First-principles data

PBE+D3(BJ) gives a CuSr2O4(001) slab (I4/mmm, No. 139) (12.1 Å slab) a work function of 3.83 eV.
PBEsol gives ZnHgCdTe3 (P3m1, No. 156) an a-axis length of 4.499 angstrom and a lattice parameter c of 11.03 angstrom.
HSEsol gives titanium orthosilicate (TiSiO4) (Pmn2_1, No. 31) a calculated bandgap energy of 3.13 eV.
PBE predicts that MnCdO2 (Cm, No. 8) has a D(E) averaged from about 0.4 eV below to about 0.4 eV above EF of 0.192 states/eV per atom, a spin polarization ratio near the Fermi energy of 69.18 % and a maximum site-projected spin moment of 4.325 μB.
PBE predicts that a neutral titanium self-interstitial in Ti5Ge3 (P6_3/mcm, No. 193) (Ti-rich case, periodic cell with 32 atoms) has an E_form of 2.37 eV.
PBEsol gives GaAg2Ba (R-3m, No. 166) an a-axis length of 4.571 angstrom, a lattice parameter c of 17.07 angstrom, a ρ of 6.819 g cm⁻³, a mean nearest-neighbor separation of 2.847 angstrom and a shortest interatomic distance of 2.684 angstrom.
GFN1-xTB (tight binding) gives PbSiGe3C5 (R3m, No. 160) a V/N of 13.0 Å³/atom.
In experiments on the (111) surface of Cu (Fm-3m), the work function is 4.76 eV ((111) face, photoelectric). PBEsol+D3 predicts that a fcc copper(111) slab (6.3 Å slab) has a work function of 4.58 eV.
PBEsol gives aluminum incorporated on the silicon sublattice (next to 4 Si) in SnSi5 (Imm2, No. 44) (doped with 4% aluminum) a calculated energy gap between occupied and unoccupied states of 0.000 eV.
r²SCAN+rVV10 predicts that germanium(II) oxide (GeO) (P4/nmm, No. 129) has a direction-averaged hole mass mh (harmonic mean) of 1.344 m₀.
PBEsol predicts that W3Nb2 (Fmmm, No. 69) has a D(E) averaged from about 0.2 eV below to about 0.2 eV above EF of 0.499 states/eV per atom.
PBE predicts that a two-dimensional (2D) nanosheet of LaOBiS2 has a conduction-band effective mass of 0.12 m₀.
LDA predicts that a sheet of SbTaSe4 (Cm) (1 layer) has a work function of 5.65 eV.
PBE gives an InSc2N3(10-10) slab (P-3m1, No. 164) (11.1 Å slab) a calculated minimum direct band gap of 0.393 eV.
LDA predicts that arsenic incorporated on the tellurium sublattice (next to 3 Ti) in MoTiTe4 (P-6m2, No. 187) (1-in-16 replacement) (remark: doubtful: it includes the strain energy of another functional's geometry) has a substitution energy E_sub of 0.88 eV.
PBEsol predicts that a neutral germanium self-interstitial in Si2CGe (R3m, No. 160) (supercell size: 28 atoms) has a D(E) averaged from about 0.4 eV below to about 0.4 eV above EF of 0.202 states/eV per atom.